{"compound": "MoScBaKO6", "space_group": "#129", "method": "TASK", "calculated offset of the lowest direct gap above the band gap from the TASK meta-GGA [eV]": 0.00}
{"compound": "AlScZn2O5", "space_group": "#194", "method": "TASK", "calculated offset of the lowest direct gap above the band gap from the TASK meta-GGA [eV]": 0.00}
{"compound": "GaCl2F", "space_group": "#71", "method": "TASK", "calculated offset of the lowest direct gap above the band gap from the TASK meta-GGA [eV]": 0.01}
{"compound": "Hf2ThN4", "space_group": "#63", "method": "TASK", "calculated offset of the lowest direct gap above the band gap from the TASK meta-GGA [eV]": 0.48}
{"compound": "Ga2Os5Si6", "space_group": "#98", "method": "TASK", "calculated offset of the lowest direct gap above the band gap from the TASK meta-GGA [eV]": 0.17}
{"compound": "RhPO4", "space_group": "#62", "method": "TASK", "calculated offset of the lowest direct gap above the band gap from the TASK meta-GGA [eV]": 0.14}
{"compound": "LiSi2BO6", "space_group": "#122", "method": "TASK", "calculated offset of the lowest direct gap above the band gap from the TASK meta-GGA [eV]": 0.04}
{"compound": "HfZnN2", "space_group": "#156", "method": "TASK", "calculated offset of the lowest direct gap above the band gap from the TASK meta-GGA [eV]": 0.43}
{"compound": "chalcopyrite ZnSiN2", "method": "TASK", "calculated offset of the lowest direct gap above the band gap from the TASK meta-GGA [eV]": 0.13}
{"compound": "NdBeSiBN4", "space_group": "P31c", "method": "TASK", "remark": "4f levels left out", "calculated offset of the lowest direct gap above the band gap from the TASK meta-GGA [eV]": 0.30}
{"compound": "AlLiC", "space_group": "#166", "method": "TASK", "calculated offset of the lowest direct gap above the band gap from the TASK meta-GGA [eV]": 0.83}
{"compound": "RhLiSi2O6", "space_group": "#15", "method": "TASK", "calculated offset of the lowest direct gap above the band gap from the TASK meta-GGA [eV]": 0.00}